First-principles data

## HfN (space group Fm3̄m), isolated 1.13 nm thick (100) slab, number of atomic layers N = 5
RPBE on rescaled r2SCAN geometries results
N(EF): 0.319 states/(eV atom)

## OsSi (space group Pm-3m), free-standing 0.76 nm thick (111) film, 9 atomic layers, both faces Si-terminated
PBEsol + non-self-consistent spin-orbit coupling on rescaled r2SCAN geometries results
N(EF): 0.387 states/(eV atom)

## AlRh (space group Pm3̄m), isolated 5.05 nm thick (110) slab, number of atomic layers N = 24
PBEsol on rescaled r2SCAN geometries results
N(EF): 0.248 states/(eV atom)

## TiSi2 (space group Fddd), free-standing 3.09 nm thick (010) film, with a the shortest axis and c the longest, 45 atomic layers, both faces Si-terminated and cut 0.72 Å above the next Ti layer
RPBE on rescaled r2SCAN geometries results
N(EF): 0.439 states/(eV atom)